Computed values

Formula	System	Theory	Remark	log10 per-bond rate (s⁻¹, equilibrated with 1 bar of gas, 400 °C)	log10 per-bond rate (s⁻¹, equilibrated with 1 bar of gas, 900 °C)
amorphous Al2O3	reaction Al-O + H2 → Al-H + H-O of one molecule with one Al-O bond, at one 1.72 Å bond picked for a low transition state, with the attacked Al bonded to 4 O, and the leaving O to 3 Al at angles of 127° and 148° to the bond	transition-state theory on r2SCAN+rVV10	not checked against measurements; a learned potential made the glass; other bonds change too; the search is unsure in glasses with a metal; the attacked bond doesn't fully break; includes a lasting rearrangement of the glass; a higher saddle may lie on the way; no tunnelling or back reaction	-1.5	1.9
amorphous Si:H at 10 at.% H concentration (cell composition H12Si108)	reaction Si-Si + HF → Si-F + H-Si of one molecule with one Si-Si bond, at one 2.37 Å bond picked as typical, with the attacked Si bonded to 4 Si, and the leaving Si to 4 Si at angles of 90°, 96° and 116° to the bond	transition-state theory on r2SCAN+rVV10	not checked against measurements; a learned potential made the glass; some cells of the glass have a lower form; the highest of 2 saddles; no tunnelling or back reaction	-2.9	1.1